* Ni4La2P3 (space group I-4m2, no. 119): r2SCAN volume 16 Å³ per atom